{"compound": "Ni3RuBaO8", "space_group": "R-3m, rhombohedral", "method": "r2SCAN meta-GGA", "E_f [eV/atom]": -1.42}
{"compound": "FeB2", "space_group": "Pmmn", "method": "PET-OMat-S (machine-learned potential)", "E_f [eV/atom]": -0.27}